orthorhombic PtCoAl intermetallic [Pnma, no. 62]; r2SCAN; net magnetic moment μ: 0.56 μ_B/atom
hexagonal cesium europium telluride CsEuTe2 [P63/mmc, no. 194]; PBEsol+SOC; near-Fermi-level density of states (DOS, window half-width ≈ 0.2 eV): 1.389 states/eV per atom; largest single-site spin moment (m_max): 6.318 Bohr magnetons; magnitude of the largest atomic orbital magnetic moment: 0.620 Bohr magnetons
TiRuPt2Si5 [P3m1], +0.75% uniaxial strain along [0001]; MACE-MPA-0 (machine-learned potential); cell volume per atom: 16.3 Å^3/atom
Cu2SnTe3 [Cc]; HSE06 (remark: doubtful); calculated electronic band gap: 0.30 eV
orthorhombic MgHF [Pmn21, no. 31]; r2SCAN; cell volume per atom: 10.4 Å^3/atom
orthorhombic magnesium cadmium zinc oxide Mg2CdZnO4 [Cmmm, no. 65]; r2SCAN; calculated electronic band gap: 1.58 eV
rhombohedral MgNSe3 [R-3, no. 148]; TM; near-Fermi-level density of states (DOS, window half-width ≈ 0.2 eV): 0.158 states/eV per atom
trigonal Co2AgCuAl6 intermetallic [P3m1, no. 156], under 3 GPa; PBEsol; near-Fermi-level density of states (DOS, window half-width ≈ 0.2 eV): 0.364 states/eV per atom
trigonal potassium iridium oxide KIrO2 [P-3m1, no. 164]; r2SCAN; calculated lowest direct band-gap energy E_dir: 2.319 eV
monoclinic RuRhCo4 intermetallic [C2/m, no. 12]; PBEsol+SOC; net magnetic moment μ: 1.33 μ_B/atom
tetragonal MnC4N6 [P42/mnm, no. 136]; PBEsol (remark: not the ground state; without LO-TO splitting); highest optical phonon frequency at Γ: 2308 cm^-1
SrY2S3 [P-3m1], P-3m1 order with 17% unlike pairs; WC (remark: doubtful: it includes the strain energy of another functional's geometry); total energy with respect to the P-3m1 configuration with 33% unlike-atom pairs: 7.618 meV atom⁻¹
tetragonal indium bismuth tantalum oxide InBiTa2O8 [I-4, no. 82]; PBEsol; calculated electronic band gap: 1.63 eV
tetragonal ZnY2Cu2 intermetallic [P4/mbm, no. 127]; PBEsol; cell volume per atom: 19.3 Å^3/atom
orthorhombic nickel antimonide Ni3Sb2 [Ibam, no. 72], -1% biaxial strain parallel to (001); PBEsol+DMFT; largest long-lived d-shell local moment in the paramagnetic state: 0.044 Bohr magnetons; largest instantaneous d-electron local moment: 0.975 Bohr magnetons; mass enhancement m*/m: 1.286
tetragonal strontium copper tin germanide SrCuSn2Ge [I4mm, no. 107]; PET-OMat-S (machine-learned potential); bulk modulus K: 51 GPa
orthorhombic ErCoIr4 intermetallic [Cmmm, no. 65], under 10 GPa; PBEsol; cell volume per atom: 15.4 Å^3/atom
FeCoPt6 [I4/mmm]; rMS-RPBEl; near-Fermi-level density of states (DOS, window half-width ≈ 0.2 eV): 0.865 states/eV per atom; electron spin polarization in an energy window around EF: 9.43 %; largest single-site spin moment (m_max): 3.293 Bohr magnetons
monoclinic LaGdH2I4 [C2/m, no. 12]; HSE03; hole effective mass mh* harmonically averaged over directions: 1.190 m0; largest single-site spin moment (m_max): 6.974 Bohr magnetons
tetragonal barium yttrium gold oxide Ba2YAuO6 [P4/mmm, no. 123], 67% unlike-species pairs, P4/mmm ordering; PBEsol; energy relative to the Fm-3m ordering: 85.68 meV atom⁻¹
Fe2CrCSn [P4/mmm]; PBEsol; bulk modulus K: 198 GPa
tetragonal Sc4RuCo intermetallic [P4/mmm, no. 123], +1.5% biaxial strain parallel to (001); r2SCAN; near-Fermi-level density of states (DOS, window half-width ≈ 0.2 eV): 0.367 states/eV per atom; electron spin polarization in an energy window around EF: 67.77 %; largest single-site spin moment (m_max): 1.362 Bohr magnetons
orthorhombic Re5Ga intermetallic [Cmmm, no. 65]; AM05; E_f: 0.17 eV atom⁻¹
orthorhombic beryllium molybdenum nitride Be3MoN3 [Cmcm, no. 63]; GAM; near-Fermi-level density of states (DOS, window half-width ≈ 0.4 eV): 0.280 states/eV per atom